| Crystal | Space group | System | Theory | Cell volume per atom [Å^3/atom] |
|---|---|---|---|---|
| orthorhombic ScGaAl | Pmma | - | HISS | 17.8 |
| orthorhombic antimony phosphate | Cmcm | - | r²SCAN | 13.9 |
| Cs2AlBr5 | P4/mmm | - | HSE06 | 39.8 |
| orthorhombic YSeI | Pmmn | (001) biaxial strain, ε = -3% | MACE-MPA-0+D3(BJ) (machine-learned potential) | 33.9 |